crystal; symmetry; case; theory; remark; result
Hf4N3; I4/mmm; (100) surface, 9.1 Å film; PBEsol; doubtful: it includes the strain energy of another functional's geometry; surface energy σ 1.95 J m⁻²
InGa2P3; P3m1, trigonal; Zn(Ga) (site 1 of 2), 1 out of 8; vdW-DF-cx; doubtful: it includes the strain energy of another functional's geometry; substitution energy 0.76 eV
BN; Fmm2, orthorhombic; freestanding sheet, 1L; rev-vdW-DF2; -; ionization potential (IP) 5.98 eV
natisite-type Li2TiSiO5; -; neutral Li(Ti), 36-atom host supercell; PBEsol; -; maximum displacement of a host atom from its unrelaxed position 0.270 angstrom